r2SCAN shifted to the HSE06 gap predicts that KBaEuWO6 [F-43m] has a direct optical absorption onset E$_{onset}$ at 10 μm⁻¹ of 3.65 eV, a direct optical absorption coefficient α at λ = 589 nm of 0.00 per μm and a theoretical maximum power conversion efficiency of a 0.5 μm thick solar cell from direct absorption of 1.0 %. r2SCAN shifted to the HSE06 gap predicts that Cs1 F5 [No. 194] has a long-wavelength limit of the optical refractive index n$_{∞}$ of 1.60, a high-frequency relative permittivity of 2.56, a refractive index n (λ = 589 nm) of 1.65, a long-wavelength birefringence of 0.712, a Δn(589 nm) of 0.811 and a direct optical absorption onset E$_{onset}$ at 1 μm⁻¹ of 4.28 eV.